Computed values

KH(110) surface (Fm-3m), 11.9 Å thick film by HSE06 => calculated lowest direct bandgap 3.825 eV
t-HfO<sub>2</sub>, V<sub>O</sub> (q = 0), O-rich environment, 48 atoms per supercell by PBEsol (remark: doubtful) => defect formation energy 6.1 eV
Ge<sub>3</sub>Sn (P-4m2), Li<sub>i</sub> (q = 0), supercell size: 32 atoms by r²SCAN => average DOS within approximately ±0.4 eV of the Fermi level 0.169 states/eV per atom
PtS<sub>2</sub> (P-3m1), 2D sheet, 2 layers thick by PET-OMAD-S+D3(BJ) (machine-learned potential) => energy of cleavage 1.0 J/m^2
LiGaS2 (P-3m1), (10-10) surface, 15.3 Å film by PBEsol => IP 6.3 eV
NiSb2O4 (P42/mbc), neutral Ni vacancy, 28-atom cell by PBEsol (remark: not the ground state) => mean outward relaxation of the nearest neighbours around the defect 0.189 Å, greatest distance moved by any host atom 0.564 Å
polar orthorhombic ZrO<sub>2</sub>, V<sub>O</sub> (q = 0) (4-fold site), O-rich environment, 24 atoms per supercell by PBE (remark: doubtful: it includes the strain energy of another functional's geometry) => defect formation energy 5.7 eV
B<sub>2</sub>TaNbO<sub>8</sub> (I-4m2) by MACE-MPA-0+D3(BJ) (machine-learned potential) => B<sub>0</sub> 255 GPa
AgCuCl<sub>2</sub>(11-20) surface (P3m1), 5.9 Å thick film by HSE06 => calculated lowest direct bandgap 3.148 eV
Na<sub>2</sub>LiN<sub>3</sub>O<sub>6</sub> (Cm), V<sub>Na</sub> (q = 0), supercell size: 24 atoms by r²SCAN => net spin magnetisation per cell 1 μ_B, largest local magnetic moment (spin contribution) 0.232 μ_B
TiCrAlC (P-3m1), (10-10) surface, 10.3 Å film by PBE (remark: doubtful) => calculated band gap 0.0 eV
InGaAlAs3 (Imm2), (010) surface, 4.1 Å film by r²SCAN => average nearest-neighbour interatomic distance 2.430 Å, geometric slab thickness excluding atomic radii 3.098 Å, minimum interatomic distance 2.384 Å
CsPbBr3 (I4/mcm), (100) surface, 12.2 Å film by PBEsol => calculated lowest direct bandgap 2.188 eV
As<sub>2</sub>Sb<sub>2</sub>SeS<sub>5</sub>, 2D sheet by PBEsol (remark: doubtful) => electron affinity χ 4.8 eV
rutile MoO2 (P42/mnm), (001) surface, 6.7 Å film by r²SCAN => average DOS within approximately ±0.2 eV of the Fermi level 0.193 states/eV per atom
Ga<sub>3</sub>PAs<sub>2</sub>(010) surface (Imm2), 5.9 Å thick film by r²SCAN => electron affinity χ 4.8 eV
ZrSi2-type HfGe<sub>2</sub>, V<sub>Ge</sub> (q = 0) (8-fold site), supercell size: 30 atoms by PBEsol => average DOS within approximately ±0.4 eV of the Fermi level 0.278 states/eV per atom
AgAlSSe (Cc), (010) surface, 12.5 Å film by PBE+D3(BJ) (remark: doubtful: it includes the strain energy of another functional's geometry) => surface energy per unit area 0.6 J/m^2
GaAlN2 (P4/mmm) by SevenNet-0+D3(BJ) (machine-learned potential) => V/N 9 Å³/atom
PdNiBi<sub>2</sub>(11-20) surface (P-3m1), 6.4 Å thick film by PBEsol => average DOS within approximately ±0.2 eV of the Fermi level 0.842 states/eV per atom
polar LiOsO<sub>3</sub>(11-20) surface, 5.0 Å thick film by PBE => vacuum work function 5.1 eV
ScInN<sub>2</sub>(010) surface (C2/m), 4.8 Å thick film by PBEsol => vacuum work function 4.1 eV
LaIn3 (Pm-3m), neutral La-on-In antisite, 32-atom cell, La-rich by PBEsol (remark: doubtful: it includes the strain energy of another functional's geometry) => defect formation energy -0.2 eV
Pt<sub>2</sub>Ni<sub>3</sub>Cu(001) surface (P2/m), 18.7 Å thick film by EAM (force field) => surface energy per unit area 2.6 J/m^2